Simulation summary

underdense amorphous InGaZnO4 of density 4.75 g/cm³, In atom (with a share of the trapped electrons; neighbours O at 2.09, 2.11, 2.22 and 2.33 Å; nearest metal In at 2.86 Å; 2.14 Å from the defect) at an O vacancy (charge 0; the missing O was bonded to 3 In; nearest metals In at 1.9 Å, In at 2.1 Å, In at 2.4 Å, Ga at 3.3 Å and Ga at 3.6 Å) by LAK ΔSCF on r²SCAN geometries (remark: not checked against measurements; a learned potential made the glass) => core-level In 3d binding-energy shift (relative to its element's mean in the defect-free film) -0.11 eV